Simulation summary

r²SCAN+rVV10 predicts that glassy Si0.56Ge0.24Al0.2O1.9 (remark: a learned potential made the glass) has an electronic dielectric constant of 2.34 and a static dielectric constant of 4.67.
r²SCAN+rVV10 predicts that glassy silicon boron oxynitride (B/(Si+B) = 0.09, N/(N+O) = 0.71) (remark: a learned potential made the glass) has an electronic dielectric constant of 3.48 and a static dielectric constant of 7.11.
r²SCAN+rVV10 gives glassy Al0.68Hf0.32O1.66 (remark: a learned potential made the glass) an electronic dielectric constant of 3.36 and a static dielectric constant of 12.7.
r²SCAN+rVV10 gives glassy Si0.6La0.21B0.19O1.8 (remark: a learned potential made the glass) an electronic dielectric constant of 2.63 and a static dielectric constant of 8.09.
r²SCAN+rVV10 predicts that glassy Si0.59Al0.33Li0.08O1.71 (remark: a learned potential made the glass; the cells have voids) has an electronic dielectric constant of 2.36 and a static dielectric constant of 5.17.
r²SCAN+rVV10 predicts that glassy Sn0.56Al0.39In0.05O1.78 (remark: a learned potential made the glass) has an electronic dielectric constant of 3.80 and a static dielectric constant of 13.1.
r²SCAN+rVV10 predicts that amorphous Al66Zr34 oxide (remark: a learned potential made the glass) has an electronic dielectric constant of 3.50 and a static dielectric constant of 12.9.
r²SCAN+rVV10 predicts that glassy hafnium lanthanum oxynitride (La/(Hf+La) = 0.21, N/(N+O) = 0.07) (remark: a learned potential made the glass) has an electronic dielectric constant of 4.46 and a static dielectric constant of 21.7.
r²SCAN+rVV10 predicts that glassy Ti0.56Nb0.44O2.22 (remark: a learned potential made the glass) has an electronic dielectric constant of 4.99 and a static dielectric constant of 25.5.
r²SCAN+rVV10 predicts that glassy Zn0.74Al0.18Sn0.08O1.17 (remark: a learned potential made the glass) has an electronic dielectric constant of 3.75 and a static dielectric constant of 11.6.
r²SCAN+rVV10 gives glassy Se0.83Ge0.17 (remark: a learned potential made the glass) an electronic dielectric constant of 6.54 and a static dielectric constant of 8.21.
r²SCAN+rVV10 gives glassy Ta0.62Nb0.24La0.14O2.36 (remark: a learned potential made the glass) an electronic dielectric constant of 4.26 and a static dielectric constant of 21.7.
r²SCAN+rVV10 predicts that glassy Se0.42As0.35Ge0.23 (remark: a learned potential made the glass) has an electronic dielectric constant of 8.64 and a static dielectric constant of 12.0.
r²SCAN+rVV10 predicts that glassy Al0.41Mg0.27Hf0.18Si0.14O1.52 (remark: a learned potential made the glass) has an electronic dielectric constant of 3.03 and a static dielectric constant of 10.1.
r²SCAN+rVV10 gives amorphous B60Al40 oxide (remark: a learned potential made the glass) an electronic dielectric constant of 2.43 and a static dielectric constant of 5.28.
r²SCAN+rVV10 gives amorphous Sn54Zn23Zr14W9 oxide (remark: a learned potential made the glass) an electronic dielectric constant of 4.25 and a static dielectric constant of 15.1.